Calculated properties

compound; space group; case; method; remark; result
In6Ga4As3P3Sb4; C222; -; HSE; doubtful: it includes the strain energy of another functional's geometry; energy of mixing from In3Ga2As3Sb2 and In3Ga2P3Sb2 in the I-4m2 structure -0.577 meV/atom
monoclinic LaAgCu2F8; C2; Au on the Cu site (AuCu) (site 2 of 2), substituted fraction x = 1/4; DFT-LDA; doubtful: it includes the strain energy of another functional's geometry; substitution energy 2.17 eV
gamma′-Ni3Al; -; Pb on the Ni site (PbNi), Pb doping level: 8.33%; r²SCAN; -; "mean distance from the doped site to its 12 nearest neighbours 2.653 Å; change in volume per atom 7.474 %"
tetragonal FeCu2Ga3; P4/mmm; -; GGA-PBEsol; -; calculated band gap 0.00 eV
(1 1 1)-oriented L12 VCo3 surface; -; d_slab = 6.0 Å; GGA-PBEsol; doubtful; magnetic moment 0.59 μB/atom
γ-InSe; -; Al on the Se site (AlSe) (site 2 of 2), substituted fraction x = 1/14; r2SCAN+D3(BJ); doubtful; substitution energy 3.67 eV
(0 1 0)-oriented orthorhombic CaZrO3 surface; Cmcm; d_slab = 5.2 Å; TASK; -; ionization potential 2.92 eV
monoclinic BaLa5Sb6; C2/m; -; r²SCAN; -; formation energy -1.43 eV/atom
(1 1 0)-oriented tetragonal HfZrGa2 surface; I4_1md; d_slab = 5.4 Å; TM; doubtful: it includes the strain energy of another functional's geometry; surface energy 1.94 J/m2
Mo3Re2S7Te3; Cm; neutral S-on-Mo antisite (next to 6 S), 30-atom cell; HSE; -; calculated gap between filled and empty levels 0.144 eV
trigonal In2PAs; P3m1; neutral P vacancy (VP) (site 3 of 4), 48-atom supercell, elemental reference states; r2SCAN+D3(BJ)-ATM; -; formation energy 2.91 eV
monoclinic Cd5S2SeTe2; Cm; neutral S vacancy (VS) (site 1 of 2), 30-atom supercell, elemental reference states; HSE; -; formation energy 3.00 eV
rhombohedral Y5N; R-3m; P on the N site (PN), substituted fraction x = 1/4; MACE-MPA-0 (machine-learned potential); -; substitution energy 1.13 eV
(0 0 1)-oriented tetragonal NbAu2 surface; I4/mmm; d_slab = 18.1 Å; HISS; -; density of states within about 0.2 eV of the Fermi level 0.561 states/eV per atom
triclinic MgCu2P2O8; P1; neutral P antisite on the Cu site (PCu) (site 2 of 2), 26-atom supercell, elemental reference states; GAM; doubtful: it includes the strain energy of another functional's geometry; formation energy 0.35 eV
(1 1 0)-oriented tetragonal Ti3CuZn2 surface; P4/mmm; d_slab = 5.9 Å; HSE; doubtful: it includes the strain energy of another functional's geometry; surface energy 1.85 J/m2
KScTi2O6; C2/c; Sn substituting for Sc, 1 in 4; r²SCAN; -; "calculated widest gap near the Fermi level 2.247 eV; calculated gap between filled and empty levels 0.793 eV"
orthorhombic Ga4AlN4P; Imm2; neutral Al antisite on the P site (AlP), 50-site supercell; r²SCAN; -; density of states within about 0.4 eV of the Fermi level 0.080 states/eV per atom
monoclinic BaZnSn2; C2/c; -; MVS; doubtful; density of states within about 0.4 eV of the Fermi level 0.232 states/eV per atom
Sr3MgIn2; -; (110) film, ≈9-Å-thick layer; SOGGA; -; work function 3.08 eV
Zr2FeIn; -; (110) film, film thickness ~9 Å, plane indexed on the ordered lattice, Al replacing the outermost In atoms; HSE; -; calculated band gap 0.00 eV
(1 0 0)-oriented tetragonal Cs2AgCuBr6 surface; I4/mmm; d_slab = 7.4 Å; HISS+SOC; -; calculated band gap 1.59 eV
HfTaPd6; P63/mmc; -; r2SCAN+D3(BJ); -; density of states within about 0.4 eV of the Fermi level 0.305 states/eV per atom
(10-10)-oriented trigonal NaIrS2 surface; P-3m1; d_slab = 6.3 Å; SCAN; -; electron affinity 4.63 eV